Calculated properties

CoSnSb (Pmn21)
functional: r2SCAN
bare plasma frequency ω_pl: 3.28 eV
rms Fermi velocity ⟨v_F²⟩^(1/2): 4.39 ×10⁵ m/s
ρ_0λ product: 21.3 ×10⁻¹⁶ Ω m²
lowest free-carrier plasma energy: 2.88 eV
maximum plasma frequency: 3.97 eV
figure of merit ρλ along the optimal transport axis: 15.5 ×10⁻¹⁶ Ω m²

Ni7Cu (Fm-3m)
functional: r2SCAN
bare plasma frequency ω_pl: 6.57 eV
rms Fermi velocity ⟨v_F²⟩^(1/2): 3.98 ×10⁵ m/s
ρ_0λ product: 5.80 ×10⁻¹⁶ Ω m²
spin polarization of the current: 39 %

Y5IrAg4 (P4/mmm)
functional: r2SCAN
bare plasma frequency ω_pl: 4.60 eV
rms Fermi velocity ⟨v_F²⟩^(1/2): 5.25 ×10⁵ m/s
ρ_0λ product: 13.0 ×10⁻¹⁶ Ω m²
lowest free-carrier plasma energy: 4.27 eV
maximum plasma frequency: 4.75 eV
figure of merit ρλ along the optimal transport axis: 11.8 ×10⁻¹⁶ Ω m²

Sr8In2Al (Immm)
functional: r2SCAN
bare plasma frequency ω_pl: 1.44 eV
rms Fermi velocity ⟨v_F²⟩^(1/2): 2.48 ×10⁵ m/s
ρ_0λ product: 65.6 ×10⁻¹⁶ Ω m²
lowest free-carrier plasma energy: 1.09 eV
maximum plasma frequency: 1.86 eV
figure of merit ρλ along the optimal transport axis: 41.7 ×10⁻¹⁶ Ω m²